Simulation summary

* Hf(HCl)Cp2(NH)Cl adsorbed on Hf/N-terminated HfN(100): rev-vdW-DF2 (remark: an adsorbate's ring lies on the surface, and has nearly left its metal) maximum Hf-C bond length within the adsorbate 2.72 Å, maximum Hf-H bond length within the adsorbate 2.20 Å, maximum C-H bond length within the adsorbate 1.18 Å, maximum Hf-Cl bond length within the adsorbate 2.90 Å, d_Cl–H of the adsorbed species 1.31 Å, d_Hf–N of the adsorbed species 2.02 Å